compound & symmetry & case & theory & remark & result \\
\hline
amorphous SiO$_2$ with 4.1 OH/nm² & - & reaction O-[C3H9Si]* + SiH(NMe2)3 → O-SiH(NMe2)2* + [C3H9Si]NMe2 (SiH(NMe2)3 = tris(dimethylamino)silane) at a full inhibitor layer of (dimethylamino)trimethylsilane (bound by SiMe3(NMe2) + H* → SiC3H9* + C2H7N; 2.8 per nm²), less one molecule per cell,, surface cell area 1.45 nm², p = 10 Pa & transition-state theory on rev-vdW-DF2//r2SCAN+rVV10 & not checked against measurements; one patch of a glass that a learned potential made; the slab has a lower form; with estimated vibrations & log10 of the first-order rate constant for reaction of the adsorbed species, in s⁻¹, at 250 °C -12.7 \\
a free-standing (100) film of 8 cation layers cut from tetragonal (P42/nmc) ZrO2 & - & indexed on a 3.6 × 3.6 × 5.2 Å cell, with 1 NH3 taken up on each face per 37 Å² cell & r2SCAN+rVV10 & not checked against measurements; it may have no barrier to the lower form; only metastable & surface formation energy (mean of both faces, relative to the crystal and free NH3 at 0 K) 1.2 J m-2; E$_{rel}$ w.r.t. monoclinic P21/c bulk and NH$_3$(g) at 0 K 424.8 meV per cation; ΔE above the lowest-energy configuration found for the same film 49 meV per cation \\
TiCl$_4$/bixbyite-Y$_2$O$_3$(111) (clean surface) & - & coverage 0.52 per nm², reacted: split into TiCl3 (on O) and Cl (on Y), 1 Ti-Cl bond opened & RPBE-D3//r2SCAN+rVV10 & not checked against measurements; other products may be lower & reactive adsorption energy E$_{ads}$ vs. gas-phase adsorbate (more negative = stronger binding) -3.35 eV \\
amorphous oxide with a metal composition of In:Ga:Zn = 2:1:2 & - & O atom (neighbours Ga at 1.91 Å (which has 5 O), Zn at 1.99 Å (4 O), In at 2.17 Å (5 O), In at 2.30 Å (6 O)), quenched, defect-free, sample ID 3, 1 eV broadening applied, energy calibrant: measured ZnO peak & r2SCAN with half a core hole & such values missed their lab check; a learned potential made the glass & X-ray absorption onset E$_{onset}$ at the O K edge (0.25 Mb criterion) 532.29 eV; O K-edge absorption centroid position in the 528–548 eV window 538.63 eV; energy position of peak 1 of 2 in the O K-edge X-ray absorption near-edge structure 535.2 eV; O K-edge absorption peak energy (2nd of 2 peaks) 538.0 eV \\
Mo monomer on Ta(110) with a quarter of the first-layer atoms replaced by Mg & - & - & RPBE & not checked against measurements; the adatom is metastable, as it's lower once it enters or rearranges the surface; the added element's arrangement is assumed & lowest hopping diffusion barrier 1.654 eV; exchange diffusion barrier with a surface atom 0.767 eV \\
gaseous GeHEt3 & - & name: triethylgermane & ωB97X-D3(BJ) & - & stockholder (Hirshfeld) charge on Ge 0.34 e; Hirshfeld charge on the terminal H atom bonded to the central Ge -0.09 e; Hirshfeld charge on each ethyl group -0.09 e \\
[ZrCl$_4$(H$_2$O)$_2$] in aqueous solution & - & octahedral structure, 2S + 1 = 1 & B3LYP-D4/C-PCM with no outer waters & - & shortest zirconium–chlorine bond length 2.406 angstrom; longest Zr–Cl bond distance 2.452 angstrom; shortest Zr–O(aqua) bond length 2.252 angstrom; maximum Zr–O(water) bond length 2.278 angstrom \\
amorphous Si$_3$N$_4$ (NH$_2$: 4.3 nm⁻², NH: 4.3 nm⁻²) & - & surface N atom (bonded to 3 H and Si; donating an H bond to F, donating 2 H bonds to N; 0.9 Å below the adsorbate-free surface's top heavy atom) beside reacted MoF6 (split into F5Mo (on N) and F (on Si)), coverage 0.86 × 10¹⁴ cm⁻² & HSE06 ΔSCF on r2SCAN+rVV10 geometries & its lab check passed, but had no case like this; one small patch, and a learned potential made the glass; the surface is metastable, as it has a lower form; other products may be lower & nitrogen 1s ionisation energy referred to the adsorbate-free surface's vacuum level after calibration against a single measured line 404.46 eV; N 1s CLS relative to the substrate component 3.39 eV \\
the reaction PO* → O* + P* on Ru/Si-terminated CsCl-type RuSi(110) & - & - & r2SCAN+rVV10//rev-vdW-DF2 & not checked against measurements & reaction energy E$_{rxn}$, non-interacting separate adsorbates -0.26 eV \\
gas-phase dissociative electron attachment e⁻ + InMe(OEt) → In(OEt)⁻ + CH3 & - & - & PBE0-D3(BJ)//ωB97X-D3(BJ) & not checked against measurements & thermochemical onset at 0 K 0.42 eV \\
cubic W & Im$\bar{3}$m, #229 & substrate-free layer, 1.75 nm thick, parallel to the (100) plane, 11 monolayers & DFT (r2SCAN) & this method missed its lab check on elements' work functions & workfunction ϕ 4.04 eV \\
HfZrO4 & Pc & interstitial H next to interstitial H, an ordered alloy, in its lowest form at each charge & DD-r2SCAN & not checked against measurements & transition level (2−/0) above E$_v$ 4.36 eV; pressure derivative of the (0/-2) level position above the valence-band maximum 3 meV/GPa; shift per unit pressure of the (0/-2) trap depth measured from the conduction band edge, E$_C$ − E$_T$ 11 meV/GPa \\
gas-phase dissociative ionization e⁻ + TiCl3(OSiMe3) → TiCl2(OSiMe3) + Cl⁺ + 2 e⁻ & - & - & ωB97M-V//ωB97X-D3(BJ) & not checked against measurements & thermochemical onset at 0 K 16.79 eV \\
gas-phase reaction WF4 + H2 → WHF3 + HF & - & - & ωB97M(2)//PBE0-D3(BJ) & not checked against measurements; the products need a change of spin; oxidative addition wasn't searched & enthalpy of activation at 298 K (one step, relative to separated reactants) 138.0 kJ mol⁻¹ \\
oxygen vacancy in a stack of (010)-oriented monoclinic ZrO$_2$ between two TiN(001) electrodes & - & 2.0 Å from the outermost electrode layer at interface 1, site with 1 Ti + 2 Zr nearest neighbours, areal density 9.2×10¹³ cm⁻² & hybrid DFT (HSE06) & one site in one model & defect-to-electrode electron transfer (Bader charge analysis) 0.43 \\
layered hexagonal phase of AlN with a gadolinium cation fraction of 33.3%, constrained to stay flat & - & Al$_{32}$Gd$_{16}$N$_{48}$ SQS supercell, one configuration, coherent with wurtzite (0001) at +2% biaxial strain & DFT-PBEsol & not checked against measurements & lattice parameter a 3.421 angstrom; c lattice parameter 4.823 angstrom \\
solid Ni(C12H28NP2SeTe)2 (C12H28NP2SeTe has SMILES CC(C)P(=[Se])(N=P([Te-])(C(C)C)C(C)C)C(C)C) & - & molecular crystal, space group P$\bar{1}$, Z = 1 in the primitive cell & r2SCAN-D4//rev-vdW-DF2 & the same calculation in rev-vdW-DF2 missed its lab check on differences between like compounds; melting and decomposition are ignored; this method overstates metal-organics' vapor pressures, on average over tenfold; a very soft mode may overstate the entropy and pressure & base-10 logarithm of the vapor pressure in Pa at 25 °C -13.0; base-10 logarithm of the vapor pressure in Pa at 300 °C 3.0; base-10 logarithm of the vapor pressure in Pa at 350 °C 4.4; base-10 logarithm of the vapor pressure in Pa at 400 °C 5.5; temperature giving 1 Torr saturation vapor pressure over the solid 545 K \\
α-Al$_2$O$_3$ & - & pair made of Cl at the O position and interstitial O (Cl$_{\mathrm{O}}$–O$_{\mathrm{i}}$), charge -1, atom: Cl with 4 Al at 2.12 to 2.44 Å and 6 O at 2.56 to 2.72 Å, part of the defect & HSE06 ΔSCF on r2SCAN geometries & such values missed their lab check, which had only other elements & ΔE$_B$(Cl 2p) relative to Cl_O (q = +1) -1.03 eV \\
orthorhombic NiSi & Pnma, #62 & isolated [100] nanowire with a diameter of 0.64 nm, made, 14-atom Ni$_7$Si$_7$ repeat unit & RPBE on rescaled r2SCAN geometries & not checked against measurements; partly reconstructed from the ideal cut & energy ΔE above the bulk crystalline phase (T = 0 K) 0.728 eV per atom; excess energy per unit nominal surface area at 0 K 1.53 J m-2 \\
P at the Σ7 (321)[-111] symmetric tilt grain boundary in bcc Mo & - & substituting for Mo, 1.08 solute atoms per nm² & r2SCAN + Landauer transport & this method missed its lab check on pure metals' clean boundaries; may not be converged & segregation-induced change in GB specific resistance 0.066 fΩ m²; RA 0.833 fΩ m²; mean electron reflection probability 49.8 %; Landauer conductance per unit area 0.5982 ×10¹⁵ S/m² \\
Si-doped t-ZrO$_2$ (P42/nmc) at 6.25% of cation sites, with dopants filling successive neighbouring cation planes perpendicular to the polar-phase c axis & - & Zr$_{30}$Si$_2$O$_{64}$ periodic cell, no epitaxial constraint, relaxed lattice & DFT (LDA) & the same calculation in r2SCAN+rVV10 missed its lab check & ⟨ε^S⟩, static relative permittivity 33.1; minimum principal value of the static relative permittivity tensor at fixed strain 28.8; ε$_2$^S (static, ε$_1$^S ≤ ε$_2$^S ≤ ε$_3$^S, principal values) 31.6; highest principal static relative permittivity at constant strain 38.9 \\
reaction Ti(N(CH3)2)2Cl2* → Ti(N(CH3)2)2Cl* + Cl* on Al-terminated γ-TiAl(110) & - & - & harmonic transition-state theory on optB88-vdW//rev-vdW-DF2 & the same calculation in rev-vdW-DF2 missed its lab check on barriers & log10(k$_f$/s⁻¹) at 200 °C 7.4; log10(k$_f$/s⁻¹) at 300 °C 8.5; log10(k$_f$/s⁻¹) at 400 °C 9.2; base-10 logarithm of the per-site reverse rate constant in s⁻¹ at 300 °C and unit coverages 8.6; common logarithm of the reaction probability per molecule striking the surface from the gas at 300 °C 0.0 \\
bare Si(100) p(2×2) surface with tilted dimers & - & F atom (bonded to C; one of 6 alike) of intact adsorbed hexafluorobutadiene, coverage 0.85 × 10¹⁴ cm⁻² & r2SCAN on r2SCAN+rVV10 geometries & - & ground-state q$_{Bader}$(F) -0.66 e; final-state partial charge on F from Bader analysis, including the charge of the core hole 0.05 e; Bader electrons gained by the adsorbate upon core-hole creation (overestimates the charge transfer) 0.38; CLS_max − CLS_min for F 1s over like atoms (initial state) 0.27 eV \\
amorphous InGaZnO$_4$ cooled from the melt at 3 K/ps & - & Zn atom (bonded to 5 O; to 4 O without the defect; 3.77 Å from the defect) at an O vacancy (charge 0; the missing O was bonded to 2 Ga and 1 Zn; nearest metals Zn at 1.4 Å, Ga at 1.6 Å, Ga at 2.6 Å, Ga at 3.2 Å and Zn at 3.5 Å) & DFT (r2SCAN) & such values missed their lab check; a learned potential made the glass & ⁶⁷Zn quadrupole coupling C_Q (eQV_zz/h) -23.3 MHz; asymmetry parameter η of the electric field gradient tensor 0.61 \\